DD-r2SCAN gives an aluminum–aluminum defect pair (Al_Sn–Al_Sn) in cassiterite (tin dioxide) (ground-state configuration in each charge state) (remark: not checked against measurements) a defect relaxation volume in charge state -1 at EF = E_VBM of -13.5 Å^3 and a relaxation volume for q = -1, EF at the CBM of -22.1 Å^3. HSE06 predicts that Sb on Si's site next to a vacancy of Si in diamond cubic Si (Fd-3m) (in its lowest form at each charge) (remark: the spin is unsure) has a relaxation volume of the defect with charge 0 of -8.6 Å^3, a lowest (most negative or least positive) strain derivative of the formation energy among defect orientations, (001) biaxial tension, q = 0 of 0 meV/%, a maximum dE_f/dε over defect orientations for biaxial tensile strain in the (001) plane, charge state 0 of 199 meV/%, a strain derivative of the defect formation energy for uniaxial stress along [110] (tensile strain positive), charge state 0, minimum over defect orientations of -12 meV/% and a strain derivative of the defect formation energy for uniaxial stress along [110] (tensile strain positive), charge state 0, maximum over defect orientations of 185 meV/%. DD-r2SCAN predicts that a beryllium–vacancy defect pair (Be_Al–V_N) in w-aluminum nitride (ground-state configuration in each charge state) (remark: not checked against measurements) has a defect relaxation volume in charge state +1 at EF = E_VBM of -1.1 Å^3, a relaxation volume for q = +1, EF at the CBM of 6.0 Å^3, a dΔE_f/dε for (001) in-plane biaxial strain (positive in tension), q = +1, εF = 0 at the VBM of 91 meV/%, a dE_f/dε for uniaxial stress ∥ [100] (ε > 0 in tension, q = +1, EF = E_VBM, min. over orientations) of 14 meV/% and a maximum strain derivative of the defect formation energy over orientations, uniaxial tension along [100], charge state +1, Fermi level at the VBM of 70 meV/%. HSEsol gives Pd on Zn's site in wurtzite ZnO (P63mc) (in its lowest form at each charge) (remark: not checked against measurements) a relaxation volume of the defect with charge 0 of 4.9 Å^3, a dE_f/dε for biaxial strain in the (001) plane, tension positive, q = 0 of -87 meV/%, a strain derivative of the defect formation energy for uniaxial stress along [100] (tensile strain positive), charge state 0, minimum over defect orientations of -57 meV/% and a strain derivative of the defect formation energy for uniaxial stress along [100] (tensile strain positive), charge state 0, maximum over defect orientations of -7 meV/%. r2SCAN gives interstitial nitrogen (Nᵢ) diffusion in tetragonal niobium trialuminide (NbAl₃) (I4/mmm) (at the highest-energy saddle point for 3D diffusion, N coordinated by 3 Al and 1 Nb) (remark: rough, from a coarse k-mesh) a defect relaxation volume of 11.4 Å^3. HSE06 predicts that germanium in an interstitial position in B3 aluminum arsenide (minimum-energy geometry along the jump path) (remark: not checked against measurements) has a defect relaxation volume in charge state +2 at EF = E_VBM of 15.5 Å^3 and a relaxation volume for q = +2, EF at the CBM of 8.7 Å^3. r2SCAN predicts that an aluminum–fluorine defect pair (Al_Y–F_O) in C-type yttrium oxide (ground-state configuration in each charge state) (remark: not checked against measurements) has a defect relaxation volume in charge state -1 at EF = E_VBM of 1.7 Å^3, a relaxation volume for q = -1, EF at the CBM of -2.7 Å^3, a lower bound over defect orientations of the formation energy change per unit tensile biaxial strain in the (001) plane, charge -1, Fermi level at VBM of -33 meV/%, a (dE_f/dε_∥)_max over orientations, (001) biaxial strain, tension positive, q = -1, EF = E_VBM of 5 meV/%, a dE_f/dε for uniaxial stress ∥ [110] (ε > 0 in tension, q = -1, EF = E_VBM, min. over orientations) of -69 meV/% and a maximum strain derivative of the defect formation energy over orientations, uniaxial tension along [110], charge state -1, Fermi level at the VBM of 63 meV/%. r2SCAN gives an yttrium–vacancy defect pair (Y_Ca–V_Ca) in fluorite calcium fluoride (ground-state configuration in each charge state) (remark: not checked against measurements) a relaxation volume of the defect with charge 0 of 4.9 Å^3. DD-r2SCAN gives a lithium–vacancy defect pair (Li_Be–V_O) in wurtzite beryllium oxide (ground-state configuration in each charge state) (remark: not checked against measurements) a defect relaxation volume in charge state +1 at EF = E_VBM of 6.9 Å^3, a relaxation volume for q = +1, EF at the CBM of 15.0 Å^3, a dΔE_f/dε for (001) in-plane biaxial strain (positive in tension), q = +1, εF = 0 at the VBM of -138 meV/%, a dE_f/dε for uniaxial stress ∥ [100] (ε > 0 in tension, q = +1, EF = E_VBM, min. over orientations) of -75 meV/% and a maximum strain derivative of the defect formation energy over orientations, uniaxial tension along [100], charge state +1, Fermi level at the VBM of -41 meV/%. DD-r2SCAN predicts that a silicon–vacancy defect pair (Si_B–V_B) in zinc-blende boron nitride (ground-state configuration in each charge state) (remark: not checked against measurements) has a defect relaxation volume in charge state -2 at EF = E_VBM of 9.1 Å^3, a relaxation volume for q = -2, EF at the CBM of 7.9 Å^3, a lower bound over defect orientations of the formation energy change per unit tensile biaxial strain in the (001) plane, charge -2, Fermi level at VBM of -390 meV/%, a (dE_f/dε_∥)_max over orientations, (001) biaxial strain, tension positive, q = -2, EF = E_VBM of -315 meV/%, a dE_f/dε for uniaxial stress ∥ [110] (ε > 0 in tension, q = -2, EF = E_VBM, min. over orientations) of -218 meV/% and a maximum strain derivative of the defect formation energy over orientations, uniaxial tension along [110], charge state -2, Fermi level at the VBM of -129 meV/%. DD-r2SCAN gives a hafnium–strontium defect pair (Hf_Al–Sr_La) in rhombohedral perovskite lanthanum aluminate (ground-state configuration in each charge state) (remark: rough, as the host's stress is far from linear; not checked against measurements) a relaxation volume of the defect with charge 0 of 15.4 Å^3, a dE_f/dε for biaxial strain in the (001) plane, tension positive, q = 0 of -323 meV/%, a strain derivative of the defect formation energy for uniaxial stress along [100] (tensile strain positive), charge state 0, minimum over defect orientations of -84 meV/% and a strain derivative of the defect formation energy for uniaxial stress along [100] (tensile strain positive), charge state 0, maximum over defect orientations of -66 meV/%. r2SCAN predicts that interstitial argon (Arᵢ) diffusion in cubic aluminum (Al) (Fm3̄m) (resting state Ar_Al plus kicked-out Al, rate-limiting saddle of three-dimensional migration, CN = 7 Al, off-lattice host Al) (remark: rough, from a coarse k-mesh) has a defect relaxation volume of 45.3 Å^3. HSE06 gives a scandium–yttrium defect pair (Sc_Hf–Y_Hf) in HZO (HfZrO₄) (Pc) (ordered alloy, lowest-energy configuration for each charge state) (remark: the pair may not be bound; not checked against measurements) a defect relaxation volume in charge state -2 at EF = E_VBM of 8.3 Å^3, a relaxation volume for q = -2, EF at the CBM of 4.8 Å^3, a dΔE_f/dε for (001) in-plane biaxial strain (positive in tension), q = -2, εF = 0 at the VBM of -130 meV/% and a formation energy change per unit tensile strain under [100] uniaxial stress, q = -2, EF at the valence band maximum of 10 meV/%. HSE06 gives a carbon–lanthanum defect pair (C_O–La_Al) in alpha-alumina (R3̄c) (ground-state configuration in each charge state) (remark: not checked against measurements) a defect relaxation volume in charge state -1 at EF = E_VBM of 24.7 Å^3 and a relaxation volume for q = -1, EF at the CBM of 16.5 Å^3. DD-r2SCAN predicts that N on O's site next to Sr on Hf's site in HfO2 (Pca21) (in its lowest form at each charge) (remark: not checked against measurements) has a relaxation volume of the defect with charge 0 of 15.9 Å^3. r2SCAN predicts that Be on Ga's site next to Fe on Ga's site in wurtzite GaN (P63mc) (in its lowest form at each charge) (remark: not checked against measurements) has a defect relaxation volume in charge state +1 at EF = E_VBM of -6.1 Å^3, a relaxation volume for q = +1, EF at the CBM of -0.4 Å^3, a dΔE_f/dε for (001) in-plane biaxial strain (positive in tension), q = +1, εF = 0 at the VBM of 122 meV/%, a dE_f/dε for uniaxial stress ∥ [100] (ε > 0 in tension, q = +1, EF = E_VBM, min. over orientations) of 1 meV/% and a maximum strain derivative of the defect formation energy over orientations, uniaxial tension along [100], charge state +1, Fermi level at the VBM of 61 meV/%. DD-r2SCAN predicts that an iron–silicon defect pair (Fe_Ga–Si_Ga) in beta-gallium oxide (ground-state configuration in each charge state) (remark: the pair may not be bound; not checked against measurements) has a defect relaxation volume in charge state +2 at EF = E_VBM of -4.8 Å^3 and a relaxation volume for q = +2, EF at the CBM of 9.5 Å^3. HSE06 gives Al on Si's site next to N on O's site in α-quartz SiO2 (P3221) (in its lowest form at each charge) (remark: the pair may not be bound; not checked against measurements) a defect relaxation volume in charge state -1 at EF = E_VBM of 12.9 Å^3 and a relaxation volume for q = -1, EF at the CBM of -3.9 Å^3. r2SCAN gives a selenium–zinc divacancy (V_Se–V_Zn) in cubic zinc selenide (ground-state configuration in each charge state) (remark: not checked against measurements) a defect relaxation volume in charge state -2 at EF = E_VBM of -40.3 Å^3, a relaxation volume for q = -2, EF at the CBM of -61.3 Å^3, a dΔE_f/dε for (001) in-plane biaxial strain (positive in tension), q = -2, εF = 0 at the VBM of 136 meV/%, a dE_f/dε for uniaxial stress ∥ [110] (ε > 0 in tension, q = -2, EF = E_VBM, min. over orientations) of 44 meV/% and a maximum strain derivative of the defect formation energy over orientations, uniaxial tension along [110], charge state -2, Fermi level at the VBM of 92 meV/%. PBEsol predicts that titanium in an interstitial position in alpha-quartz germanium dioxide (P3₁21) (minimum-energy geometry along the jump path) (remark: not checked against measurements) has a defect relaxation volume in charge state +2 at EF = E_VBM of 18.8 Å^3 and a relaxation volume for q = +2, EF at the CBM of 28.7 Å^3. HSE06 predicts that Hf on Si's site next to O on N's site in β-Si3N4 (P63/m) (in its lowest form at each charge) (remark: not checked against measurements) has a defect relaxation volume in charge state +1 at EF = E_VBM of 10.3 Å^3, a relaxation volume for q = +1, EF at the CBM of 12.5 Å^3, a dΔE_f/dε for (001) in-plane biaxial strain (positive in tension), q = +1, εF = 0 at the VBM of -235 meV/%, a dE_f/dε for uniaxial stress ∥ [100] (ε > 0 in tension, q = +1, EF = E_VBM, min. over orientations) of -150 meV/% and a maximum strain derivative of the defect formation energy over orientations, uniaxial tension along [100], charge state +1, Fermi level at the VBM of -3 meV/%. PBEsol gives a sulfur–vacancy defect pair (S_O–V_O) in anatase titanium dioxide (minimum-energy geometry along the jump path) (remark: a rival form or path lies close; not checked against measurements) a defect relaxation volume in charge state +2 at EF = E_VBM of 12.0 Å^3 and a relaxation volume for q = +2, EF at the CBM of 9.6 Å^3. r2SCAN gives a carbon–magnesium defect pair (C_O–Mg_Zr) in monoclinic zirconia (ground-state configuration in each charge state) (remark: not checked against measurements) a defect relaxation volume in charge state +2 at EF = E_VBM of -0.1 Å^3, a relaxation volume for q = +2, EF at the CBM of 0.1 Å^3, a dΔE_f/dε for (001) in-plane biaxial strain (positive in tension), q = +2, εF = 0 at the VBM of -9 meV/% and a formation energy change per unit tensile strain under [100] uniaxial stress, q = +2, EF at the valence band maximum of 6 meV/%. DD-r2SCAN predicts that W on Si's site in zinc-blende SiGe (F-43m) (an ordered alloy, in its lowest form at each charge) (remark: not checked against measurements) has a relaxation volume of the defect with charge 0 of 7.4 Å^3, a dE_f/dε for biaxial strain in the (001) plane, tension positive, q = 0 of -52 meV/% and a strain derivative of the defect formation energy under uniaxial tension along [110], charge state 0 of -25 meV/%.